Computed values

scalar-relativistic CCSD(T) predicts that an isolated Ca⁰–Re⁰ atom pair (lowest state found, referenced to the free atoms) (remark: not checked against measurements; lacks spin-orbit coupling, which matters here) has an interatomic potential at 1.6 Å of 10.19 eV, an interatomic potential at 1.8 Å of 4.620 eV, an interatomic potential at 2 Å of 2.330 eV, an interatomic potential at 2.2 Å of 1.426 eV and an interatomic potential at 2.4 Å of 1.045 eV. scalar-relativistic MP2 gives an isolated V⁰–Pt⁰ atom pair (lowest state found, referenced to the free atoms) (remark: not checked against measurements; lacks spin-orbit coupling, which matters here; far from CCSD(T), as second order isn't enough) an interatomic potential at 1.4 Å of 13.50 eV, an interatomic potential at 1.5 Å of 5.332 eV and an interatomic potential at 1.6 Å of 0.576 eV. scalar-relativistic PBE0 gives an isolated pair of neutral Mg and Se atoms (lowest electronic state found, relative to the separate atoms) (remark: not checked against measurements) an interatomic potential at 0.2 Å of 7816.9 eV, an interatomic potential at 0.25 Å of 4913.2 eV, an interatomic potential at 0.3 Å of 3216.6 eV, an interatomic potential at 0.35 Å of 2179.9 eV, an interatomic potential at 0.4 Å of 1529.1 eV and an interatomic potential at 0.45 Å of 1109.9 eV. scalar-relativistic ωB97M-V predicts that an isolated As⁰–Cs⁰ atom pair (lowest state found, referenced to the free atoms) (remark: not checked against measurements) has an interatomic potential at 0.7 Å of 883.9 eV, an interatomic potential at 0.8 Å of 537.4 eV, an interatomic potential at 0.9 Å of 335.3 eV, an interatomic potential at 1 Å of 217.9 eV, an interatomic potential at 1.1 Å of 146.3 eV and an interatomic potential at 1.2 Å of 99.99 eV. scalar-relativistic LDA gives an isolated Re⁰–Hg⁰ atom pair (lowest state found, referenced to the free atoms) (remark: not checked against measurements) an interatomic potential at 0.45 Å of 7861.7 eV, an interatomic potential at 0.5 Å of 5476.8 eV, an interatomic potential at 0.6 Å of 2808.5 eV, an interatomic potential at 0.7 Å of 1556.2 eV, an interatomic potential at 0.8 Å of 900.2 eV and an interatomic potential at 0.9 Å of 537.7 eV. scalar-relativistic ωB97M-V predicts that an isolated pair of neutral Cr and Zr atoms (lowest electronic state found, relative to the separate atoms) (remark: not checked against measurements) has an interatomic potential at 0.25 Å of 9897.7 eV, an interatomic potential at 0.3 Å of 6583.5 eV, an interatomic potential at 0.35 Å of 4391.0 eV, an interatomic potential at 0.4 Å of 3034.8 eV, an interatomic potential at 0.45 Å of 2178.7 eV and an interatomic potential at 0.5 Å of 1598.7 eV. scalar-relativistic Hartree-Fock predicts that an isolated Rb⁰–I⁰ atom pair (lowest state found, referenced to the free atoms) (remark: not checked against measurements) has an interatomic potential at 0.7 Å of 1002.3 eV, an interatomic potential at 0.8 Å of 612.2 eV, an interatomic potential at 0.9 Å of 390.2 eV, an interatomic potential at 1 Å of 260.9 eV, an interatomic potential at 1.1 Å of 180.7 eV and an interatomic potential at 1.2 Å of 127.5 eV. scalar-relativistic Hartree-Fock gives an isolated Ca⁰–Au⁰ atom pair (lowest state found, referenced to the free atoms) (remark: not checked against measurements) an interatomic potential at 0.3 Å of 9012.8 eV, an interatomic potential at 0.35 Å of 6059.2 eV, an interatomic potential at 0.4 Å of 4179.5 eV, an interatomic potential at 0.45 Å of 2952.9 eV, an interatomic potential at 0.5 Å of 2142.1 eV and an interatomic potential at 0.6 Å of 1204.9 eV.